[r²SCAN+rVV10] α-cristobalite SiO2(101) with 4.9 Si-H per nm², etch step (*O)3SiH + HF(g) + HF(g) → (*O)3SiF + HF(g) + H2(g) (HF replacing H, with a second HF as the proton's relay), 1.63 nm² cell: d(Si–F) of the new bond in the product = 1.58 Å
[r²SCAN+rVV10] (2×1)-reconstructed Si(100) carrying one H on every dimer atom, etch step (*Si)SiF3 + F2(g) → *SiF + SiF4(g) (F2 breaking the last Si-Si back bond; once the site has reacted with 2 HF), in-plane supercell area: 1.18 nm2: bond length of the newly formed Si–F bond in the product state = 1.62 Å
[r²SCAN+rVV10] β-Si3N4(0001) with 6.0 F and 6.0 NH per nm², etch step (*N)2(*NH)SiF + HF(g) + H2O(g) → (*N)2SiF2···*NH2 + H2O(g) (HF adding across the Si-N back bond (to *NH), with H2O as the proton's relay), 1.50 nm² cell: d(Si–F) of the new bond in the product = 1.66 Å, d(N–H) of the new bond in the product = 1.02 Å
[r²SCAN+rVV10] a-Si2N2O (1.7 NH2 nm⁻², 3.4 OH nm⁻², 3.4 NH nm⁻²), etch step (*NH)(*O)SiF2 + HF(g) + HF(g) → (*O)SiF3···*NH2 + HF(g) (HF adding across the Si-N back bond, with a second HF as the proton's relay; once the site has reacted with 1 HF), on the Si atom with Si–F (1.58, 1.60 Å), Si–O (1.62 Å) and Si–N (1.68 Å) bonds in the starting structure, 1.18 nm² per cell (remark: its edge-sharing tetrahedra may be unusually reactive; one patch of a glass that a learned potential made; one site of one small amorphous model; the surface is metastable, as it has a lower form): d(Si–F) of the new bond in the product = 1.68 Å, d(N–H) of the new bond in the product = 1.02 Å
[r²SCAN+rVV10] Si0.5Ge0.5(100) with Si–OH and Ge–H on every dimer, alternating between the two sides of the row, etch step (*Ge)(*GeH)(*Si)Si(OH) + HF(g) → (*GeH)(*Si)SiF(OH) + *GeH (HF breaking the Si-Ge back bond), 1.22 nm² surface cell, reaction at Si breaking its 2.39 Å bond, initial-state bond distances 1.66 Å (O), 2.36 Å (Si), 2.39 Å (Ge) and 2.47 Å (Ge) (remark: one random arrangement of the alloy): d(Si–F) of the new bond in the product = 1.61 Å, d(Ge–H) of the new bond in the product = 1.54 Å